Computed values

formula	symmetry	system	theory	result
carborundum (SiC)	P63mc	Ta_Si at the C-core 90° Shockley partial in the basal plane, 4H polytype, Burgers vector 1/3⟨1-100⟩, line along ⟨11-20⟩, glide plane (0001), core structure: glide set, with the single-period reconstruction, one defect per 12.3 Å of line	DFT (r2SCAN)	distance between tantalum and its closest atom in the bulk, charge +1 2.02 Å; Lowdin charge of Ta, bulk defect in charge state +1 1.27 e
wolfram (W)	Im-3m	Ta solute substituting for W at the 71° mixed dislocation with Burgers vector 1/2⟨111⟩, dislocation with b = 1/2⟨111⟩ lying along ⟨111⟩ in the (110) slip plane, defect–image distance 8.2 Å along the line	DFT (PBEsol)	distance between Ta and its closest neighboring atom in the bulk 2.75 Å; q_Löwdin(Ta), bulk 0.07 e
Au	Fm-3m	Ta on Au's site at the 1/2⟨110⟩ 60° dislocation, Burgers vector 1/2⟨110⟩, line along ⟨110⟩, glide plane (111), one defect per 8.7 Å of line	DFT (PBEsol)	distance between Ta and its closest neighboring atom in the bulk 2.84 Å; q_Löwdin(Ta), bulk -0.16 e